Simulation summary

According to DD-r²SCAN, Tc on Al's site in α-Al2O3 [R-3c] (in its lowest form at each charge) (remark: the supercell may bias an open shell's anisotropy; not checked against measurements) has a lowest principal elastic dipole moment at charge +1 and EF = Ev (positive sign: defect expands the lattice) of 9.5 eV, a middle eigenvalue of the elastic dipole tensor, charge state +1, EF at the valence band maximum (positive for lattice expansion) of 9.5 eV and a largest elastic dipole eigenvalue at charge +1, Fermi energy at the valence-band maximum (positive if the lattice expands) of 16.9 eV.

At the DFT (r2SCAN) level, the titanium–fluorine complex (Ti_{Hf}–F_{O}) in hafnium(IV) silicate [I41/amd, No. 141] (minimum-energy configuration at every charge state) (remark: the supercell may bias an open shell's anisotropy; not checked against measurements) shows a P_min (q = 0), lowest principal value of the elastic dipole tensor Pij (P > 0 for expansion) of -5.1 eV, an intermediate eigenvalue of the elastic dipole tensor in charge state 0 (positive for lattice expansion) of -0.9 eV and an elastic dipole tensor, max. principal value (q = 0, > 0 for expansion) of 2.9 eV.

According to DFT-PBEsol, a sulfur interstitial (S_{i}) in rutile germanium(IV) oxide (at the energy minimum of the migration path) (remark: a rival form or path lies close; not checked against measurements) has a lowest principal elastic dipole moment at charge +2 and EF = Ev (positive sign: defect expands the lattice) of 23.9 eV, a middle eigenvalue of the elastic dipole tensor, charge state +2, EF at the valence band maximum (positive for lattice expansion) of 28.8 eV and a largest elastic dipole eigenvalue at charge +2, Fermi energy at the valence-band maximum (positive if the lattice expands) of 33.7 eV.

According to hybrid DFT (HSE06), a potassium interstitial (K_{i}) in rhombohedral perovskite lanthanum aluminium oxide (at the energy minimum of the migration path) (remark: rough, as the host's stress is far from linear; a rival form or path lies close; not checked against measurements) has a lowest principal elastic dipole moment at charge +1 and EF = Ev (positive sign: defect expands the lattice) of 26.2 eV, a middle eigenvalue of the elastic dipole tensor, charge state +1, EF at the valence band maximum (positive for lattice expansion) of 30.0 eV and a largest elastic dipole eigenvalue at charge +1, Fermi energy at the valence-band maximum (positive if the lattice expands) of 43.7 eV.

At the DFT (r2SCAN) level, the oxygen–titanium complex (O_{i}–Ti_{Si}) in 4H-carborundum (minimum-energy configuration at every charge state) (remark: not checked against measurements) shows a P_min (q = 0), lowest principal value of the elastic dipole tensor Pij (P > 0 for expansion) of 12.4 eV, an intermediate eigenvalue of the elastic dipole tensor in charge state 0 (positive for lattice expansion) of 16.1 eV and an elastic dipole tensor, max. principal value (q = 0, > 0 for expansion) of 35.6 eV.

At the DFT (r2SCAN) level, a nitrogen interstitial (N_{i}) in anatase titanium(IV) oxide (at the energy minimum of the migration path) (remark: not checked against measurements) shows a lowest principal elastic dipole moment at charge -1 and EF = Ev (positive sign: defect expands the lattice) of 3.2 eV, a middle eigenvalue of the elastic dipole tensor, charge state -1, EF at the valence band maximum (positive for lattice expansion) of 4.8 eV and a largest elastic dipole eigenvalue at charge -1, Fermi energy at the valence-band maximum (positive if the lattice expands) of 6.6 eV.

At the DD-r²SCAN level, B on Ga's site next to In on Ga's site in wurtzite GaN [P63mc] (in its lowest form at each charge) (remark: not checked against measurements) shows a lowest principal elastic dipole moment at charge +1 and EF = Ev (positive sign: defect expands the lattice) of -2.7 eV, a middle eigenvalue of the elastic dipole tensor, charge state +1, EF at the valence band maximum (positive for lattice expansion) of -0.3 eV and a largest elastic dipole eigenvalue at charge +1, Fermi energy at the valence-band maximum (positive if the lattice expands) of 7.2 eV.

According to hybrid DFT (HSE06), the lithium–hafnium complex (Li_{Ga}–Hf_{Ga}) in beta-gallium sesquioxide [C2/m, No. 12] (minimum-energy configuration at every charge state) (remark: the supercell may bias an open shell's anisotropy; not checked against measurements) has a P_min (q = 0), lowest principal value of the elastic dipole tensor Pij (P > 0 for expansion) of 10.0 eV, an intermediate eigenvalue of the elastic dipole tensor in charge state 0 (positive for lattice expansion) of 12.1 eV and an elastic dipole tensor, max. principal value (q = 0, > 0 for expansion) of 14.5 eV.

At the hybrid DFT (HSE06) level, the sulfur–carbon complex (S_{N}–C_{N}) in wurtzite aluminium nitride [P63mc, No. 186] (minimum-energy configuration at every charge state) (remark: not checked against measurements) shows a P_min (q = 0), lowest principal value of the elastic dipole tensor Pij (P > 0 for expansion) of 19.0 eV, an intermediate eigenvalue of the elastic dipole tensor in charge state 0 (positive for lattice expansion) of 22.3 eV and an elastic dipole tensor, max. principal value (q = 0, > 0 for expansion) of 22.3 eV.

According to hybrid DFT (HSE06), the magnesium–beryllium complex (Mg_{C}–Be_{C}) in cubic diamond (carbon) (minimum-energy configuration at every charge state) has a lowest principal elastic dipole moment at charge -2 and EF = Ev (positive sign: defect expands the lattice) of 17.2 eV, a middle eigenvalue of the elastic dipole tensor, charge state -2, EF at the valence band maximum (positive for lattice expansion) of 40.9 eV and a largest elastic dipole eigenvalue at charge -2, Fermi energy at the valence-band maximum (positive if the lattice expands) of 40.9 eV.

At the DFT (r2SCAN) level, the hydrogen–zinc complex (H_{i}–Zn_{Si}) in diamond cubic elemental silicon (minimum-energy configuration at every charge state) shows a P_min (q = 0), lowest principal value of the elastic dipole tensor Pij (P > 0 for expansion) of 0.2 eV, an intermediate eigenvalue of the elastic dipole tensor in charge state 0 (positive for lattice expansion) of 8.3 eV and an elastic dipole tensor, max. principal value (q = 0, > 0 for expansion) of 9.3 eV.

At the hybrid DFT (HSE06) level, a gold interstitial (Au_{i}) in cubic gallium monophosphide (at the energy minimum of the migration path) (remark: a rival form or path lies close; not checked against measurements) shows a lowest principal elastic dipole moment at charge -1 and EF = Ev (positive sign: defect expands the lattice) of 10.0 eV, a middle eigenvalue of the elastic dipole tensor, charge state -1, EF at the valence band maximum (positive for lattice expansion) of 10.5 eV and a largest elastic dipole eigenvalue at charge -1, Fermi energy at the valence-band maximum (positive if the lattice expands) of 17.4 eV.

According to HSEsol, the titanium–lutetium complex (Ti_{Hf}–Lu_{Hf}) in m-hafnium(IV) oxide (minimum-energy configuration at every charge state) (remark: the supercell may bias an open shell's anisotropy; not checked against measurements) has a lowest principal elastic dipole moment at charge +1 and EF = Ev (positive sign: defect expands the lattice) of -3.2 eV, a middle eigenvalue of the elastic dipole tensor, charge state +1, EF at the valence band maximum (positive for lattice expansion) of -1.5 eV and a largest elastic dipole eigenvalue at charge +1, Fermi energy at the valence-band maximum (positive if the lattice expands) of 1.8 eV.

According to hybrid DFT (HSE06), vanadium (V, which isn't a vacancy) on Si's site in Si2N2O [Cmc21] (in its lowest form at each charge) (remark: the supercell may bias an open shell's anisotropy; not checked against measurements) has a P_min (q = 0), lowest principal value of the elastic dipole tensor Pij (P > 0 for expansion) of 2.8 eV, an intermediate eigenvalue of the elastic dipole tensor in charge state 0 (positive for lattice expansion) of 7.0 eV and an elastic dipole tensor, max. principal value (q = 0, > 0 for expansion) of 9.0 eV.

At the DD-r²SCAN level, the tantalum–aluminum complex (Ta_{Hf}–Al_{Hf}) in hafnium zirconate [Pc, No. 7] (chemically ordered alloy, most stable configuration at every charge state) (remark: the supercell may bias an open shell's anisotropy; not checked against measurements) shows a lowest principal elastic dipole moment at charge +1 and EF = Ev (positive sign: defect expands the lattice) of -13.1 eV, a middle eigenvalue of the elastic dipole tensor, charge state +1, EF at the valence band maximum (positive for lattice expansion) of -10.1 eV and a largest elastic dipole eigenvalue at charge +1, Fermi energy at the valence-band maximum (positive if the lattice expands) of -2.8 eV.

According to DD-r²SCAN, the fluorine–vacancy complex (F_{i}–Va_{Ge}) in diamond-cubic germanium (minimum-energy configuration at every charge state) has a P_min (q = 0), lowest principal value of the elastic dipole tensor Pij (P > 0 for expansion) of -12.0 eV, an intermediate eigenvalue of the elastic dipole tensor in charge state 0 (positive for lattice expansion) of 0.2 eV and an elastic dipole tensor, max. principal value (q = 0, > 0 for expansion) of 7.3 eV.

According to DFT (r2SCAN), the beryllium–arsenic complex (Be_{B}–As_{B}) in cubic boron monoarsenide [F-43m, No. 216] (minimum-energy configuration at every charge state) (remark: not checked against measurements) has a P_min (q = 0), lowest principal value of the elastic dipole tensor Pij (P > 0 for expansion) of 17.6 eV, an intermediate eigenvalue of the elastic dipole tensor in charge state 0 (positive for lattice expansion) of 21.5 eV and an elastic dipole tensor, max. principal value (q = 0, > 0 for expansion) of 21.6 eV.

At the hybrid DFT (HSE06) level, a tungsten interstitial (W_{i}) in wurtzite beryllium monoxide (at the energy minimum of the migration path) (remark: a rival form or path lies close; the supercell may bias an open shell's anisotropy; not checked against measurements) shows a lowest principal elastic dipole moment at charge +2 and EF = Ev (positive sign: defect expands the lattice) of 24.5 eV, a middle eigenvalue of the elastic dipole tensor, charge state +2, EF at the valence band maximum (positive for lattice expansion) of 33.5 eV and a largest elastic dipole eigenvalue at charge +2, Fermi energy at the valence-band maximum (positive if the lattice expands) of 36.6 eV.

At the hybrid DFT (HSE06) level, the germanium–carbon complex (Ge_{Si}–C_{N}) in beta-trisilicon tetranitride (minimum-energy configuration at every charge state) (remark: not checked against measurements) shows a lowest principal elastic dipole moment at charge -1 and EF = Ev (positive sign: defect expands the lattice) of 6.5 eV, a middle eigenvalue of the elastic dipole tensor, charge state -1, EF at the valence band maximum (positive for lattice expansion) of 14.8 eV and a largest elastic dipole eigenvalue at charge -1, Fermi energy at the valence-band maximum (positive if the lattice expands) of 15.7 eV.

At the DD-r²SCAN level, the magnesium–aluminum complex (Mg_{Si}–Al_{Si}) in α-quartz silicon(IV) oxide (minimum-energy configuration at every charge state) (remark: the pair may not be bound; the supercell may bias an open shell's anisotropy; not checked against measurements) shows a lowest principal elastic dipole moment at charge -2 and EF = Ev (positive sign: defect expands the lattice) of 2.2 eV, a middle eigenvalue of the elastic dipole tensor, charge state -2, EF at the valence band maximum (positive for lattice expansion) of 4.2 eV and a largest elastic dipole eigenvalue at charge -2, Fermi energy at the valence-band maximum (positive if the lattice expands) of 9.6 eV.

According to hybrid DFT (HSE06), a sulfur interstitial (S_{i}) in wurtzite zinc monoxide [P63mc, No. 186] (at the energy minimum of the migration path) (remark: a rival form or path lies close; not checked against measurements) has a lowest principal elastic dipole moment at charge +2 and EF = Ev (positive sign: defect expands the lattice) of 22.3 eV, a middle eigenvalue of the elastic dipole tensor, charge state +2, EF at the valence band maximum (positive for lattice expansion) of 25.8 eV and a largest elastic dipole eigenvalue at charge +2, Fermi energy at the valence-band maximum (positive if the lattice expands) of 31.1 eV.

According to hybrid DFT (HSE06), the nitrogen–calcium complex (N_{O}–Ca_{Y}) in cubic yttrium sesquioxide [Ia-3, No. 206] (minimum-energy configuration at every charge state) (remark: the supercell may bias an open shell's anisotropy; not checked against measurements) has a lowest principal elastic dipole moment at charge +1 and EF = Ev (positive sign: defect expands the lattice) of -2.2 eV, a middle eigenvalue of the elastic dipole tensor, charge state +1, EF at the valence band maximum (positive for lattice expansion) of 4.6 eV and a largest elastic dipole eigenvalue at charge +1, Fermi energy at the valence-band maximum (positive if the lattice expands) of 10.0 eV.

According to hybrid DFT (HSE06), the titanium–gallium complex (Ti_{Mg}–Ga_{Mg}) in magnesium monoxide [Fm-3m, No. 225] (minimum-energy configuration at every charge state) (remark: the pair may not be bound; the supercell may bias an open shell's anisotropy; not checked against measurements) has a lowest principal elastic dipole moment at charge +2 and EF = Ev (positive sign: defect expands the lattice) of 1.7 eV, a middle eigenvalue of the elastic dipole tensor, charge state +2, EF at the valence band maximum (positive for lattice expansion) of 3.6 eV and a largest elastic dipole eigenvalue at charge +2, Fermi energy at the valence-band maximum (positive if the lattice expands) of 4.2 eV.

According to DFT (r2SCAN), the vacancy–strontium complex (Va_{O}–Sr_{La}) in hexagonal lanthanum sesquioxide [P-3m1, No. 164] (minimum-energy configuration at every charge state) (remark: not checked against measurements) has a lowest principal elastic dipole moment at charge -1 and EF = Ev (positive sign: defect expands the lattice) of 4.7 eV, a middle eigenvalue of the elastic dipole tensor, charge state -1, EF at the valence band maximum (positive for lattice expansion) of 8.5 eV and a largest elastic dipole eigenvalue at charge -1, Fermi energy at the valence-band maximum (positive if the lattice expands) of 9.2 eV.